Calculations on the reaction SnCl2(g) → SnCl2* (addition to dangling bonds; the Sn atom bridges the two sites) at two bonded surface atoms (bare Si and bare Si) on otherwise H-saturated Si(110) (surface supercell of 1.25 nm²) with rev-vdW-DF2//r2SCAN+rVV10 (remark: r2SCAN+rVV10 missed its lab check on barriers; a barrierless path may exist; a lower path may exist) yield an activation barrier (from the adsorbed state) of 0.22 eV, a transition-state energy (relative to the separated reactants) of -0.74 eV and a reverse barrier of 0.16 eV.
Calculations on the reaction O-H* + Ru(C6H6)(chd) → O-Ru(C6H6)(chd·H)* (Ru(C6H6)(chd) = (benzene)(1,3-cyclohexadiene)ruthenium) on a-SiO2 slab with 4.1 surface OH per nm² (supercell area of 1.45 nm²) with HSE06-D3(BJ)//r2SCAN+rVV10 (remark: r2SCAN+rVV10 missed its lab check on barriers; a lower path may exist; one patch of a glass that a learned potential made; the slab has a lower form) yield an activation barrier (from the adsorbed state) of 0.86 eV and a transition-state energy (relative to the separated reactants) of -0.33 eV.